crystal & symmetry & system & theory & result \\
\hline
Ba$_2$ZnSn & #11 & Al$_{\mathrm{Sn}}$ defect, 1 in 8 & r2SCAN & a-axis lattice constant 7.069 Å; b 4.838 Å; c-axis length 9.460 Å; mean dopant–neighbour distance over the 2 closest atoms 2.759 Å; atomic volume change ΔΩ/Ω$_0$ -0.340 % \\
Mg$_7$ZnO$_8$ & #123 & - & HSE06 & a-axis lattice constant 4.211 Å; c-axis length 8.426 Å \\